Simulation summary

1. C1 N1 Ti2 [R-3m], (11-20) slab, t_film = 6.0 Å: PET-MAD-S 1.6 (machine-learned potential) surface energy per unit area 3.4 J/m^2